Calculated properties

MoSeTe (R3m), +2% biaxial strain in the (0001) plane, other dimensions held / PBE+D3(BJ) / mean nearest-neighbour distance: 2.609 Å / shortest Te–neighbor distance in the first coordination shell: 2.717 Å / maximum first-shell bond length around tellurium: 2.717 Å
ordered GaSe$_{0.5}$S$_{0.5}$ (P-6m2, no. 187) / PBE+D3(BJ) / mean nearest-neighbour distance: 2.406 Å / a-axis lattice constant: 3.680 Å / cell parameter along the c axis: 15.67 Å / ⟨d$_{NN}$⟩ (Ga site, 4-fold coordination): 2.418 Å